Calculated properties

We ran rev-vdW-DF2 on Al(C2H5)2(dmap) adsorbed on Al-terminated θ-CuAl2(001) (dmap: 1-dimethylamino-2-propoxide) (remark: this method missed its lab check on binding energies) and found that its adsorption Gibbs free energy ΔG<sub>ads</sub>(T, p) at T = 200 °C and p = 10 Pa, harmonic approximation is -0.32 eV, its adsorption Gibbs free energy ΔG<sub>ads</sub>(T, p) at T = 300 °C and p = 10 Pa, harmonic approximation is -0.02 eV and its adsorption Gibbs free energy ΔG<sub>ads</sub>(T, p) at T = 400 °C and p = 10 Pa, harmonic approximation is 0.28 eV.
We ran r2SCAN+rVV10//rev-vdW-DF2 on C<sub>2</sub>H<sub>2</sub> bound to the Si-terminated (210) face of TiSi (unit cell with b < c < a) (remark: the same calculation in rev-vdW-DF2 missed its lab check on binding energies) and found that its adsorption Gibbs free energy ΔG<sub>ads</sub>(T, p) at T = 200 °C and p = 10 Pa, harmonic approximation is -1.45 eV, its adsorption Gibbs free energy ΔG<sub>ads</sub>(T, p) at T = 300 °C and p = 10 Pa, harmonic approximation is -1.19 eV and its adsorption Gibbs free energy ΔG<sub>ads</sub>(T, p) at T = 400 °C and p = 10 Pa, harmonic approximation is -0.93 eV.